Simulation summary

compound	symmetry	system	method	net magnetic moment μ [Bohr magnetons per atom]
Co<sub>4</sub>Rh	I4/m	+2% biaxial strain in the (001) plane	WC	1.54
Co<sub>3</sub>AgC	Pm-3m	-	r2SCAN+SOC	0.93
MnPt5	Cmmm	-	MS-B86bl	0.79
Mn<sub>2</sub>Co<sub>3</sub>In	Cmmm	-	r2SCAN	1.79